Computed values

With r2SCAN + spin-orbit coupling, we obtain for FePd2Pt (P21/m) a Fe orbital moment for magnetization along [1 0 0.35] of 0.072 μB, a Pt orbital moment for magnetization along [1 0 0.35] of 0.118 μB, a Fe orbital moment for magnetization along the b axis of 0.067 μB and a Pt orbital moment for magnetization along the b axis of 0.122 μB.
With r2SCAN+U, we obtain for Ag$_{2}$MnAuCl$_{8}$ (P$\bar{1}$) a main component V$_{zz}$ of the EFG tensor at Au of -6.20 ×10²¹ V/m², an electric field gradient asymmetry η at the gold nucleus of 0.56, a magnitude of the Au quadrupole coupling constant of 81.9 MHz and a highest NQR transition frequency for Au of 43.1 MHz.
With r2SCAN + spin-orbit coupling, we obtain for CaY$_{2}$Co (P4/mmm) an orbital moment μ$_{L}$ of Y for spins parallel to the c axis of -0.007 μB and an orbital moment μ$_{L}$ of Y for spins parallel to the a axis of -0.007 μB.
With r²SCAN, we obtain for recoil-free γ-ray resonance absorption by gold-197 in SrAgAuZn$_{2}$ (Imm2) a quadrupolar splitting for Au of -1.74 mm/s, a main component V$_{zz}$ of the EFG tensor at Au of -16.2 ×10²¹ V/m² and an electric field gradient asymmetry η at the gold nucleus of 0.27.
Calculations on LaScO$_{2}$S (P4mm) with GW (G0W0 from r2SCAN) yield a calculated lowest direct bandgap of 5.53 eV, a calculated energy gap including spin-orbit interaction of 4.94 eV and a calculated min. direct gap (incl. SOC) of 5.49 eV.
With HSE06 + spin-orbit coupling, we obtain for conduction-band electrons in CuAuTeSe$_{3}$ (P2$_{1}$/m) a maximum PF/τ at 600 K with a Seebeck coefficient of at least 100 μV/K in magnitude of 9.6 ×10¹⁰ W/(m K² s) and a maximum PF/τ at 900 K with a Seebeck coefficient of at least 100 μV/K in magnitude of 20 ×10¹⁰ W/(m K² s).
With r²SCAN, we obtain for Sc$_{4}$FeIr (C2/c) a main component V$_{zz}$ of the EFG tensor at Ir of 12.6 ×10²¹ V/m², an electric field gradient asymmetry η at the iridium nucleus of 0.67, a magnitude of the Ir quadrupole coupling constant of 249 MHz and a highest NQR transition frequency for Ir of 133 MHz.
With r²SCAN, we obtain for Ag6RuCl12 (No. 148) a Curie–Weiss θ of -13 K.